Simulation summary

crystal, symmetry, functional, remark, "energy of mixing ΔE_mix (reference states: Sc2Ru3Ir and Sc2Co3Ir, both in space group R-3m) [meV atom⁻¹]"
Sc2CoRu2Ir, C2/m, optB86b-vdW, doubtful: it includes the strain energy of another functional's geometry, -3.468